formula, case, theory, remark, result
isolated neutral Ba–Hg diatomic system, "lowest-lying state found, measured from the free-atom dissociation limit", scalar-relativistic ωB97M-V, not checked against measurements, interaction energy (0.4 Å apart) 9313.0 eV; interaction energy (0.45 Å apart) 6534.1 eV; interaction energy (0.5 Å apart) 4742.5 eV; interaction energy (0.6 Å apart) 2642.8 eV; interaction energy (0.7 Å apart) 1531.3 eV; interaction energy (0.8 Å apart) 934.6 eV
isolated neutral K–Sr diatomic system, "lowest-lying state found, measured from the free-atom dissociation limit", scalar-relativistic PBE0, not checked against measurements, interaction energy (1.2 Å apart) 70.56 eV; interaction energy (1.3 Å apart) 50.23 eV; interaction energy (1.4 Å apart) 36.33 eV; interaction energy (1.5 Å apart) 26.55 eV; interaction energy (1.6 Å apart) 19.52 eV; interaction energy (1.8 Å apart) 10.89 eV
isolated neutral H–I diatomic system, "lowest-lying state found, measured from the free-atom dissociation limit", scalar-relativistic r2SCAN, not checked against measurements, interaction energy (0.6 Å apart) 75.18 eV; interaction energy (0.7 Å apart) 45.54 eV; interaction energy (0.8 Å apart) 27.08 eV; interaction energy (0.9 Å apart) 15.27 eV; interaction energy (1 Å apart) 7.706 eV; interaction energy (1.1 Å apart) 2.923 eV
isolated neutral Mg–Zr diatomic system, "lowest-lying state found, measured from the free-atom dissociation limit", scalar-relativistic MP2, "not checked against measurements; less sure, as one determinant describes the pair poorly", interaction energy (2.4 Å apart) 0.917 eV
isolated neutral V–Pd diatomic system, "lowest-lying state found, measured from the free-atom dissociation limit", scalar-relativistic CCSD(T), not checked against measurements, interaction energy (0.3 Å apart) 7057.5 eV; interaction energy (0.35 Å apart) 4732.5 eV; interaction energy (0.4 Å apart) 3306.5 eV; interaction energy (0.45 Å apart) 2377.2 eV; interaction energy (0.5 Å apart) 1753.5 eV; interaction energy (0.6 Å apart) 989.7 eV
isolated neutral Y–Ag diatomic system, "lowest-lying state found, measured from the free-atom dissociation limit", scalar-relativistic ωB97M-V, not checked against measurements, interaction energy (0.3 Å apart) 10849.2 eV; interaction energy (0.35 Å apart) 7415.8 eV; interaction energy (0.4 Å apart) 5211.3 eV; interaction energy (0.45 Å apart) 3669.5 eV; interaction energy (0.5 Å apart) 2665.7 eV; interaction energy (0.6 Å apart) 1520.7 eV
isolated neutral C–Ca diatomic system, "lowest-lying state found, measured from the free-atom dissociation limit", scalar-relativistic ωB97M-V, not checked against measurements, interaction energy (0.8 Å apart) 66.77 eV; interaction energy (0.9 Å apart) 38.29 eV; interaction energy (1 Å apart) 22.32 eV; interaction energy (1.1 Å apart) 13.38 eV; interaction energy (1.2 Å apart) 8.262 eV; interaction energy (1.3 Å apart) 5.154 eV
isolated neutral Na–Ge diatomic system, "lowest-lying state found, measured from the free-atom dissociation limit", scalar-relativistic CCSD(T), not checked against measurements, interaction energy (1 Å apart) 56.56 eV; interaction energy (1.1 Å apart) 36.49 eV; interaction energy (1.2 Å apart) 24.43 eV; interaction energy (1.3 Å apart) 16.86 eV; interaction energy (1.4 Å apart) 11.86 eV; interaction energy (1.5 Å apart) 8.365 eV
isolated neutral Al–Ca diatomic system, "lowest-lying state found, measured from the free-atom dissociation limit", scalar-relativistic MP2, not checked against measurements, interaction energy (0.15 Å apart) 9323.2 eV; interaction energy (0.2 Å apart) 5357.5 eV; interaction energy (0.25 Å apart) 3368.2 eV; interaction energy (0.3 Å apart) 2290.5 eV; interaction energy (0.4 Å apart) 1184.4 eV; interaction energy (0.45 Å apart) 855.4 eV
isolated neutral Ni–Pb diatomic system, "lowest-lying state found, measured from the free-atom dissociation limit", scalar-relativistic ωB97M-V, not checked against measurements, interaction energy (0.8 Å apart) 492.7 eV; interaction energy (0.9 Å apart) 304.6 eV
an isolated pair of neutral B and S atoms, "lowest electronic state found, relative to the separate atoms", scalar-relativistic Hartree-Fock, not checked against measurements, interaction energy (0.7 Å apart) 93.72 eV; interaction energy (0.8 Å apart) 60.83 eV; interaction energy (0.9 Å apart) 37.51 eV; interaction energy (1 Å apart) 21.14 eV; interaction energy (1.1 Å apart) 10.29 eV; interaction energy (1.2 Å apart) 3.476 eV
isolated neutral Rb–Pd diatomic system, "lowest-lying state found, measured from the free-atom dissociation limit", scalar-relativistic CCSD(T), not checked against measurements, interaction energy (1 Å apart) 192.1 eV; interaction energy (1.1 Å apart) 119.3 eV; interaction energy (1.2 Å apart) 75.18 eV; interaction energy (1.3 Å apart) 47.68 eV; interaction energy (1.4 Å apart) 30.13 eV; interaction energy (1.5 Å apart) 18.78 eV
isolated neutral Ca–Xe diatomic system, "lowest-lying state found, measured from the free-atom dissociation limit", scalar-relativistic Hartree-Fock, not checked against measurements, interaction energy (3.25 Å apart) 0.575 eV; interaction energy (3.5 Å apart) 0.394 eV; interaction energy (3.75 Å apart) 0.270 eV; interaction energy (4 Å apart) 0.183 eV; interaction energy (4.4 Å apart) 0.095 eV
isolated neutral Ag–Bi diatomic system, "lowest-lying state found, measured from the free-atom dissociation limit", scalar-relativistic LDA, "not checked against measurements; lacks spin-orbit coupling, which matters here", interaction energy (2 Å apart) 1.344 eV; interaction energy (2.2 Å apart) -1.202 eV; interaction energy (2.4 Å apart) -2.117 eV
isolated neutral Na–As diatomic system, "lowest-lying state found, measured from the free-atom dissociation limit", scalar-relativistic Hartree-Fock, not checked against measurements, interaction energy (1.1 Å apart) 40.04 eV; interaction energy (1.2 Å apart) 27.61 eV; interaction energy (1.3 Å apart) 19.75 eV; interaction energy (1.4 Å apart) 14.55 eV; interaction energy (1.5 Å apart) 10.99 eV; interaction energy (1.6 Å apart) 8.276 eV
isolated neutral Rb–Ta diatomic system, "lowest-lying state found, measured from the free-atom dissociation limit", scalar-relativistic LDA, not checked against measurements, interaction energy (0.8 Å apart) 557.5 eV; interaction energy (0.9 Å apart) 346.2 eV; interaction energy (1 Å apart) 219.9 eV